Computed values

Task: estimate the r2SCAN+rVV10 result for SnInKTe₄ [Immm].
Answer: mean atomic volume 33.1 Å³ per atom